| crystal | space group | case | functional | remark | log10 of the equilibrium pairing constant (the pairs' concentration over the product of the lone atoms', all per host atom, in dilute solution at 100 °C) | log10 of the equilibrium pairing constant (the pairs' concentration over the product of the lone atoms', all per host atom, in dilute solution at 400 °C) |
|---|---|---|---|---|---|---|
| Cu | Fm-3m, no. 225 | interstitial O paired with Cl substituting for Cu, supercell size: 108 sites | PBEsol on rescaled r2SCAN geometries | not checked against measurements; only an order of magnitude, with no vibrational entropy | 7.2 | 4.4 |
| Al | Fm-3m, no. 225 | complex of an interstitial O atom and a substitutional P_Al defect, supercell size: 108 sites | PBEsol on rescaled r2SCAN geometries | not checked against measurements; takes r2SCAN's k-mesh correction, which is too large for this functional; only an order of magnitude, with no vibrational entropy | 2.4 | 1.9 |
| Ir | Fm-3m, no. 225 | O–O complex, with each O sitting off-centre in its own Ir vacancy,, supercell size: 108 sites | RPBE on rescaled r2SCAN geometries | not checked against measurements; may include binding to the vacancy beside O; the two sharing one site, which wasn't tried, may be lower; the interaction reaches far, so further shells and periodic images may matter; only an order of magnitude, with no vibrational entropy | 10.1 | 5.6 |